Within HSE06 hybrid DFT, a Ni atom occupying an In lattice site in cubic In2O3 (charge 0, spin 1/2, on the In site with 6 O at a mean 2.18 Å, about Ci symmetry, nucleus: In with 6 O at 2.14 to 2.27 Å, 3.3 Å from the atom with the most spin, mean of 2 alike) is found to have a ¹¹⁵In nuclear quadrupole coupling constant of 166 MHz, an EFG asymmetry parameter η of 0.74, a N↑ − N↓ in the atom's Voronoi cell of 0.000 electrons and an integrated s spin density inside the atomic PAW sphere of -0.001 electrons.
Within HSE06 hybrid DFT, a Sn–vacancy defect pair (Sn_In–v_In) in monoclinic InGaZnO4 (indium gallium zinc oxide) (space group P2/m, #10) (Ga and Zn ordered in rows, charge -1, spin 1/2, on the In site with 6 O at a mean 2.19 Å and the In site with 6 O at a mean 2.19 Å, about C1 symmetry, nucleus: In with 6 O at 2.09 to 2.26 Å, 2.23 Å from the atom with the most spin) is found to have a ¹¹⁵In nuclear quadrupole coupling constant of 159 MHz, an EFG asymmetry parameter η of 0.49, a N↑ − N↓ in the atom's Voronoi cell of -0.005 electrons, an integrated s spin density inside the atomic PAW sphere of -0.003 electrons and a l = 1 component of the spin population in the atom's PAW sphere of -0.005 electrons.